Calculated properties

SnCdSeTe, two-dimensional crystal, lattice parameters set to SnGeSeTe values by WC (remark: doubtful) => work function 4.63 eV
cubic NbCoSn in F-43m, +1.5% (001) biaxial strain, out-of-plane dimension fixed by DFT-PBEsol => mean nearest-neighbour distance 2.576 angstrom, minimum first-shell coordination distance d_min of Co 2.576 angstrom, longest Co–X distance (X = first-shell neighbor) 2.576 angstrom
trigonal In2GaP3 in P3m1 by DFT-PBEsol => lowest zone-center optical phonon frequency (negative if imaginary) 48.71 cm^-1
monoclinic LiCrS2 in C2/m, (001) plane strained biaxially by +0.8% by MACE-MPA-0 (machine-learned potential) => strain energy per atom 1.167 meV/atom, average in-plane stress (tensile positive) 1.457 GPa
tetragonal BaMnSb2 in I4/mmm, at p = 1.5 GPa by PBE0 => net magnetic moment μ 0.00 μB per atom
orthorhombic KYTi2O6 in Amm2, lattice parameters set to KLaTi2O6 values by DFT-PBE => mean nearest-neighbour distance 2.018 angstrom, Y-site bond length averaged over the 12 nearest neighbours 2.710 angstrom
orthorhombic Si3GeSn2 in Imm2, [001] axis strained uniaxially by +0.8% by DFT-r2SCAN (remark: doubtful: the average over energy may be far from the value at the Fermi level itself, and can even change the other way) => near-Fermi-level density of states (DOS, window half-width ≈ 0.2 eV) 0.036 states/eV per atom
tetragonal LiLaV2O7 in I-4m2, [110] axis strained uniaxially by +2% by DFT-r2SCAN => strain energy per atom 3.106 meV/atom, uniaxial normal stress (compression negative) 4.048 GPa
tetragonal Sr2HfTiO6 in P4/m by DFT-PBEsol => E_form -3.36 eV per atom
rhombohedral CaLu2ZrCu4 in R-3m by DFT-PBE => calculated band gap 0.00 eV
tetragonal W2MoTi3Si3 in I4mm by DFT-r2SCAN => volume 15.0 Å³/atom
PdPt5Ge3 in Amm2 by DFT-PBEsol => near-Fermi-level density of states (DOS, window half-width ≈ 0.2 eV) 0.213 states/eV per atom
BaAl2HfO6 in P4/mmm by DFT-PBEsol (remark: doubtful: it includes the strain energy of another functional's geometry) => E_form -2.91 eV per atom
2H-WSe2 in P63/mmc, +1.6% (0001) biaxial strain, out-of-plane dimension fixed by PBE+D3(BJ) => ε(0) 13.3 [expt.: unstrained WSe2 (P63/mmc): static permittivity 16 (in the basal plane)]
orthorhombic HInO2 in Pmn21 by r2SCAN+D4 => electron band mass 0.26 m0
monoclinic ordered MoS0.25Te1.75 in Cm, (001) plane strained biaxially by +2% by rev-vdW-DF2 => a 29.17 angstrom, unit-cell parameter b 3.555 angstrom, c-axis lattice parameter 5.994 angstrom, crystallographic density Dx 7.164 g/cm^3, mean nearest-neighbour distance 2.651 angstrom, minimum first-shell coordination distance d_min of Te 2.714 angstrom
monoclinic Sn2Ge2SeTe3 in Cm, [001] axis strained uniaxially by -2% by revPBE => calculated band gap 0.28 eV
orthorhombic Mn2FeNi9 in Cmmm by MACE-MPA-0 (machine-learned potential) => incompressibility 199 GPa
Ni4As3Bi in Pmm2, -1% uniaxial strain along [100] by revPBE => near-Fermi-level density of states (DOS, window half-width ≈ 0.2 eV) 0.621 states/eV per atom
tetragonal HfSnO4 in P-4m2 by rev-vdW-DF2 => calculated smallest valence-to-conduction band gap at the same k-point 1.946 eV
SrSnO3 in Pm-3m, on the lattice of SrTiO3 by PET-OMat-S (machine-learned potential) => lowest zone-center optical phonon frequency (negative if imaginary) 127.4 cm^-1
rhombohedral ScInAl2O6 in R3, (10-10) plane strained biaxially by +2% by DFT-PBEsol => electron band mass 0.40 m0
rhombohedral ordered Mg0.75Zn0.25O in R-3m by PBE0 => calculated band gap 5.60 eV
Th3Tl5 in Cmcm by DFT-PBEsol => volume 27.5 Å³/atom
Ga2AlP3 in I-4m2, -2.4% biaxial strain in the (001) plane by GW (G₀W₀@PBEsol) => calculated smallest valence-to-conduction band gap at the same k-point 2.583 eV
orthorhombic HfZrSnSiO8 in Pmmm, sheared by +6.75% between the [010] and [100] axes by HSE06@PBE => calculated band gap 3.62 eV
hexagonal ordered GaTe0.5Se0.5 in P-6m2 by PBE+D3(BJ) => volume 27.2 Å³/atom
cubic NaIn3 in Pm-3m, lattice parameters set to NaPb3 values by DFT-PBEsol => mean nearest-neighbour distance 3.429 angstrom, In-site bond length averaged over the 12 nearest neighbours 3.429 angstrom
ordered Ta0.5Nb0.5Te2, two-dimensional crystal by BLYP => work function 4.65 eV
tetragonal Ga2AlPAs2 in I-4m2, -3.6% (100) biaxial strain, out-of-plane dimension fixed by DFT-PBEsol (remark: doubtful) => ε(0) 12.4
AlGa2P2As in I-4m2 by PET-OMAD-S (machine-learned potential) => incompressibility 75 GPa
trigonal ZnGeN2 in P3m1 by DFT-PBE (remark: doubtful: it includes the strain energy of another functional's geometry) => E_form 0.03 eV per atom